DFT results

inverse spinel NFO [Imma]; r2SCAN (remark: in the model cell's axes, which needn't be the real crystal's); C11 315 GPa; C12 133 GPa; C13 148 GPa; C33 272 GPa; C44 79.8 GPa; C66 64.1 GPa